Computed values

K$_{4}$GeSe$_{4}$ (P$\bar{4}$3n), As at the Se position, most favourable growth environment for this defect, position 24i, (x, y, z) = (0.1, 0.35, 0.61) by r²SCAN+rVV10 with HSE06 band edges → formation energy with the Fermi level at midgap 1.18 eV
delafossite AgFeO$_{2}$ (01$\bar{1}$5) (R$\bar{3}$m), outermost layer a half-occupied layer of Ag, subsurface O, from the bulk band edges by HSE06 → conduction band minimum below the vacuum level 3.1 eV
PdSe$_{2}$O$_{5}$ (C2/c), N at the O position, 8f site at (0.13, 0.23, 0.51) by r²SCAN+rVV10 with HSE06 band edges → ZPL energy for hole capture by the -1 charge state 1.52 eV, E$_{rel}$ (h⁺ capture at q = -1) 0.40 eV, mean phonon energy E$_{ph}$ for capture of a hole by the -1 charge state 49 meV, lower bound on the Huang–Rhys factor S for hole capture in charge state -1 8.2, classical energy barrier for hole capture by multiphonon emission at charge -1 0.79 eV, PL band maximum ħω_max for radiative capture of a VBM hole in charge state -1 1.12 eV
ScAl$_{7}$N$_{8}$ (Cm), Si at the Al position, Wyckoff position 4b at (0.25, 0.25, 0.5), most favourable chemical potential limit for the defect by r²SCAN with HSE06 band edges (remark: further charges may be stable) → defect formation energy of the +1 charge state for E$_{F}$ at the valence band edge -3.22 eV, defect formation energy of the -1 charge state for E$_{F}$ at the valence band edge 7.29 eV
BaPdSi (110) (P2$_{1}$3), outermost layer Ba, subsurface BaPdSi by r²SCAN → electron work function 2.2 eV
TmBi$_{2}$O$_{4}$Br (102) (P4/mmm), outermost layer O, subsurface O and Bi by r²SCAN (remark: 4f levels left out) → scalar surface stress ½ Tr f (positive if tensile) 1.0 N/m
CaRh$_{2}$In$_{2}$ (100) (P4/mbm), outermost layer a half-occupied layer of Ca, subsurface RhIn by r²SCAN → surface energy per unit area 1.1 J m⁻²
YAM (Y$_{4}$Al$_{2}$O$_{9}$), Al self-interstitial by r²SCAN with HSE06 band edges (remark: further charges may be stable) → ZPL energy for hole capture by the +1 charge state 3.88 eV, E$_{rel}$ (h⁺ capture at q = +1) 1.32 eV, mean phonon energy E$_{ph}$ for capture of a hole by the +1 charge state 68 meV, lower bound on the Huang–Rhys factor S for hole capture in charge state +1 19.3, classical energy barrier for hole capture by multiphonon emission at charge +1 1.24 eV, PL band maximum ħω_max for radiative capture of a VBM hole in charge state +1 2.56 eV
Ru$_{3}$Al$_{2}$Si$_{3}$ (P$\bar{1}$), Si-on-Al antisite, most favourable growth environment for this defect, position 2i, (x, y, z) = (0.42, 0.67, 0.06) by r²SCAN with HSE06 band edges (remark: further charges may be stable) → formation energy with the Fermi level at midgap 0.37 eV
MnZr$_{2}$Se$_{4}$ (201) (C2/m), outermost layer Se, subsurface Zr by r²SCAN → electron work function 4.4 eV
hafnon (HfSiO$_{4}$), complex formed by La at the Hf position and La at the Hf position by PBE0 → E(+/0) - E$_{VBM}$ 0.67 eV, E(0/-) - E$_{VBM}$ 0.87 eV, E(-/2-) - E$_{VBM}$ 1.17 eV
AgAuF$_{4}$ (112) (I4/mcm), outermost layer F, subsurface 2 F by r²SCAN → outward shift δz of outer F atoms with respect to mid-slab -0.02 Å
Al$_{8}$Si (110) (I4/mmm), outermost layer 3 Al, subsurface Al$_{2}$Si by r²SCAN → electron work function 4.3 eV
gamma′-Ni$_{3}$Al (110) (Pm$\bar{3}$m), outermost layer a half-occupied layer of Ni, subsurface NiAl by r²SCAN → scalar surface stress ½ Tr f (positive if tensile) 1.7 N/m
LaAuAl (Pnma), neutral La-site vacancy, La-rich by r²SCAN → defect formation energy 2.5 eV
SrCaZnBi$_{2}$ (Cmc2$_{1}$), single Ca ↔ Sr site swap, charge: 0 by r²SCAN+rVV10 → antisite pair formation energy (nearby sites) 0.43 eV